RbKAgSb in Ama2 by r2SCAN -> total (electronic + ionic) dielectric constant 10.7
FrCsTiCl6 in F-43m by PBEsol -> total (electronic + ionic) dielectric constant 6.9
3R β-CuCNS in R3m, -1% uniaxial strain along [11-20] by r2SCAN -> total (electronic + ionic) dielectric constant 5.3
Na2KPS4 in I-42m, on the lattice of Na2TlPS4 by SG4 -> total (electronic + ionic) dielectric constant 9.1
KLiCdO2 in C2/m by PBEsol -> total (electronic + ionic) dielectric constant 9.3
Cu3TaS2Te2 in Cmm2, at 2 GPa by r2SCAN -> total (electronic + ionic) dielectric constant 8.0
Ga2SiSe in I-42d, -1% biaxial strain in the (100) plane by r2SCAN -> total (electronic + ionic) dielectric constant 14.1
Ca3Zn3Bi2SbH3 in R3 by r2SCAN -> total (electronic + ionic) dielectric constant 23.8
K2MgGeO4 in I-4 by PBEsol -> total (electronic + ionic) dielectric constant 8.9
NaBrF2 in P6_3/mmc, at 8 GPa by r2SCAN -> total (electronic + ionic) dielectric constant 4.9
ordered Sn0.25Si0.75O2 in Pmmm by PBEsol -> total (electronic + ionic) dielectric constant 16.7
Ba2ScTaO6 in I4/m, on the lattice of Sr2ScTaO6 by PBEsol -> total (electronic + ionic) dielectric constant 33.7
Ca3MgPSbI2 in Pm by r2SCAN (remark: doubtful) -> total (electronic + ionic) dielectric constant 12.0
Li3H2F in P-3m1 by PBEsol -> total (electronic + ionic) dielectric constant 11.3
ScGaCu2O4 in P-3m1, 1 + 1 superlattice by PBEsol -> total (electronic + ionic) dielectric constant 12.0
Rb2HfF4Cl2 in C2/m by PBEsol -> total (electronic + ionic) dielectric constant 7.5
BaCdH2O2F2 in Pm by r2SCAN -> total (electronic + ionic) dielectric constant 10.4
theta-Al2O3 in C2/m, +1% biaxial strain in the (001) plane by r2SCAN -> total (electronic + ionic) dielectric constant 8.5 [measured: unstrained Al2O3 (R-3c): static permittivity = 9.7 (at 10 GHz, substrate)]
Cs2RbAgF4 in Immm by r2SCAN -> total (electronic + ionic) dielectric constant 7.7
ordered LiCl0.5I0.5 in I-42d, -3% biaxial strain in the (001) plane by r2SCAN -> total (electronic + ionic) dielectric constant 4.9
La6MoO12 in R-3, +1.5% biaxial strain in the (10-10) plane by PBEsol -> total (electronic + ionic) dielectric constant 32.5
RbAlTe2 in I4/mcm by SG4 -> total (electronic + ionic) dielectric constant 9.1
Ba3SiS5 in I4/mcm by r2SCAN -> total (electronic + ionic) dielectric constant 15.4
α-Bi2O3 by r2SCAN -> total (electronic + ionic) dielectric constant 31.8 [measured: static permittivity = 18.2 (298 K, at 2 MHz)]
MgZn5S3Se3 in P3m1, +2.4% biaxial strain in the (0001) plane, other dimensions held by PBEsol -> total (electronic + ionic) dielectric constant 9.8
RbKCl2F2 in Cmcm by PBEsol -> total (electronic + ionic) dielectric constant 8.6
RhAl3S6 in R-3 by PBEsol (remark: doubtful) -> total (electronic + ionic) dielectric constant 17.2
Li2GeSeTe in P2_1/m by PBEsol (remark: doubtful) -> total (electronic + ionic) dielectric constant 15.9
ordered Sc0.5In0.5N in Pmma by PBEsol (remark: doubtful) -> total (electronic + ionic) dielectric constant 26.4
RbCaH2F in P4/mmm, -0.8% uniaxial strain along [100] by N12 -> total (electronic + ionic) dielectric constant 12.2
Al2SnSe in I-42d by r2SCAN+D3(BJ) -> total (electronic + ionic) dielectric constant 13.8
Ba2PbV6O18 in C222 by PBEsol -> total (electronic + ionic) dielectric constant 16.4